Si (silicon) in Fd-3m, S interstitial at the perfect screw (0°) dislocation, Burgers vector 1/2⟨110⟩, line along ⟨110⟩, core structure: glide set, reconstructed with a double period, one defect per 15.4 Å of line by HSE06 on r2SCAN geometries (remark: the same calculation in r2SCAN missed its lab check) -> dislocation binding energy for a Fermi level 0.22 eV above the valence band maximum, positive if attractive 2.91 eV, dislocation binding energy for a Fermi level 0.95 eV above the valence band maximum, positive if attractive 2.91 eV